First-principles data

CuCrSiO4 (space group Pnma) by PBE+U -> atomic volume 10.8 Å^3/atom
monoclinic Ga2AlN3 (space group #9), (001) in-plane biaxial strain of -2% by PET-MAD-S 1.6 (machine-learned potential) -> atomic volume 10.7 Å^3/atom